Computed values

Al₃V₃N₈ (space group R3) / HSEsol / calculated widest gap near the Fermi level: 1.066 eV / calculated gap between filled and empty levels: 1.066 eV
CuInSe2 (space group R3m) / PET-OMat-S (machine-learned potential) / elastic constant C44: 14.14 GPa
beta-Si₃N₄, nitrogen-site oxygen (O_N) (site 2 of 2), substituted fraction x = 1/16 / r2SCAN meta-GGA / lattice constant a: 7.626 Å / lattice constant c: 2.919 Å / mean distance from the doped site to its 3 nearest neighbours: 1.809 Å / change in volume per atom: 0.989 %
C54 TiGe2 (space group Fddd), (010) surface, 6.4 Å film / r2SCAN+rVV10 (remark: doubtful: it includes the strain energy of another functional's geometry) / surface energy: 1.51 J/m2
(110) CaF2-type NiSi₂ surface, 7.7 Å slab / GGA-PBEsol / density of states within about 0.2 eV of the Fermi level: 0.271 states/eV per atom
ordered Hf₀.₅Zr₀.₅SSe (space group P2/m), two-dimensional structure, number of layers: 1 / PBE+D3(BJ) / hole mass (harmonic mean over directions): 0.185 m_e
orthorhombic PtSi (space group Pnma) / GGA-PBEsol / density of states within about 0.2 eV of the Fermi level: 0.222 states/eV per atom
MoN (space group Amm2), molybdenum-site tungsten (W_Mo), -3% biaxial strain in the (10-10) plane, 1/16 doping / r2SCAN meta-GGA / substitution energy: 0.44 eV
GaP (space group R-3m), gallium-site germanium (Ge_Ga), substituted fraction x = 1/26 / r2SCAN meta-GGA / lattice constant a: 3.834 Å / lattice constant c: 19.18 Å / mean distance from the doped site to its 4 nearest neighbours: 2.405 Å / change in volume per atom: -0.059 %
HgZn₅S₃Se₃ (space group P3m1) / r2SCAN+D3(BJ) (remark: doubtful: it includes the strain energy of another functional's geometry) / energy of formation: -0.77 eV/atom
Sn3V2O8 (space group C2), sheet, 2 layers / rev-vdW-DF2 / cleavage energy: 0.34 J/m2
TiMoN₂ (space group P-3m1), neutral boron interstitial (Bᵢ), relative to the pure elements, supercell of 36 atoms / PET-OMAD-S (machine-learned potential) / defect formation energy: 2.31 eV
(001) scheelite LaNbO₄ surface, 5.9 Å slab / DFT-LDA / electron affinity: 3.08 eV
ordered AlP₀.₅Sb₀.₅ (space group P3m1) / GGA-PBEsol / volume: 24.5 Å³/atom
Y2CuAu (space group Fm-3m) / WC (remark: doubtful: it includes the strain energy of another functional's geometry) / energy of mixing from YCu and YAu in the Pm-3m structure: 1.089 meV/atom
BiSbSe₂Te (space group P2/m), two-dimensional structure, number of layers: 1 / SevenNet-0+D3(BJ) (machine-learned potential) / cleavage energy: 0.47 J/m2